We ran r²SCAN on tetragonal Ca2Au4Ga3Sn in P-4m2 and found that its real part of the dielectric function at 633 nm is -12 and its imaginary part of the dielectric function at 633 nm is 16.
We ran r²SCAN on Sc3NbPd12 in P4/mmm and found that its real part of the dielectric function at 633 nm is 10 and its imaginary part of the dielectric function at 633 nm is 31.
When cubic Ti8CN7 in Fm-3m is calculated with r²SCAN, the real part of the dielectric function at 633 nm is -6.5 and the imaginary part of the dielectric function at 633 nm is 2.5.
We ran r²SCAN on rhombohedral CuZnS2 in R3m and found that its real part of the dielectric function at 633 nm is -0.22 and its imaginary part of the dielectric function at 633 nm is 0.57.